formula & theory & remark & migration barrier of the Bi interstitial or interstitialcy (along [001]) [eV] & migration barrier of the Bi interstitial or interstitialcy (along [1-20]) [eV] \\
\hline
Bi diffusion along the Σ5(210)[001] STGB in fcc Cu & RPBE & the same calculation in r2SCAN missed its lab check; may depend on the cell's width & 1.13 & 1.13 \\